DFT results

HfTiRuN3 (space group I4mm) | PBEsol | softest optical mode frequency at q = 0 (negative if unstable) -91.92 1/cm
Mg2AuZn3 (space group R-3m) | HSE06 | softest optical mode frequency at q = 0 (negative if unstable) 48.96 1/cm
ordered Ga0.75Al0.25N (space group R3m), +1.6% uniaxial strain along [11-20], other dimensions held | r2SCAN | softest optical mode frequency at q = 0 (negative if unstable) 107.9 1/cm
Rh5Al3 (space group Cmmm) | PBEsol | softest optical mode frequency at q = 0 (negative if unstable) -40.47 1/cm
TaNi6Cu (space group P-6m2) | PET-OMat-S (machine-learned potential) | softest optical mode frequency at q = 0 (negative if unstable) 104.0 1/cm
Zr2CSi (space group Pmc2_1) | PET-MAD-S 1.6 (machine-learned potential) | softest optical mode frequency at q = 0 (negative if unstable) 150.7 1/cm
Au2CuPd2Sn (space group R3m) | PET-MAD-S 1.6 (machine-learned potential) | softest optical mode frequency at q = 0 (negative if unstable) 54.69 1/cm
SrCdAsI (space group R-3m), -1% biaxial strain in the (0001) plane | rVV10 | softest optical mode frequency at q = 0 (negative if unstable) 26.95 1/cm
TiNiAs (space group P6_3/mmc) | HSE06 | softest optical mode frequency at q = 0 (negative if unstable) -156.4 1/cm
CsRbAlInO4 (space group P2/m) | PBEsol | softest optical mode frequency at q = 0 (negative if unstable) 39.87 1/cm | average ε_∞ 4.178 | directionally averaged long-wavelength refractive index 2.044
La2Ag2O5 (space group C2/m), at 2 GPa | r2SCAN | softest optical mode frequency at q = 0 (negative if unstable) 68.64 1/cm
Sc3As2S (space group Immm), -3% biaxial strain in the (100) plane, other dimensions held | HSE06 | softest optical mode frequency at q = 0 (negative if unstable) 119.8 1/cm